Calculated properties

Task: estimate the DFT-PBEsol result for CdTiSO6 in P312.
Answer: elastic constant C33 160.3 GPa, elastic constant C44 33.75 GPa, Poisson's ratio (Hill average) 0.334, longitudinal speed of sound in a polycrystal 6.565 km/s, transverse speed of sound in a polycrystal 3.280 km/s and elastic Debye temperature 496.4 K

Task: estimate the PET-OMat-S (machine-learned potential) result for tetragonal WRuAl2 in P4/mmm, no. 123 (remark: without LO-TO splitting).
Answer: highest zone-center phonon frequency 339 cm-1